Interstitial Pd in cubic HfN (space group No. 225) was studied in optB86b-vdW on r²SCAN geometries (remark: not checked against measurements; it pushes an atom of N off its site), where its solution energy of Pd relative to bulk Pd equals 8.65 eV.

Within r²SCAN + T-matrix, interstitial As in C (space group Fd-3m) (charge +1, 2 unpaired electrons) (remark: not checked against measurements; leaves out scattering by the defect's spin or reorientation) is found to have a f_res,min from the phonon scattering phase shifts, sharp or broad resonance of 6.0 THz.